{"formula": "Pb8Se7Te", "sg": "C2/m", "case": "-1% biaxial strain in the (100) plane", "xc": "HSEsol", "theoretical energy band gap [eV]": 0.5}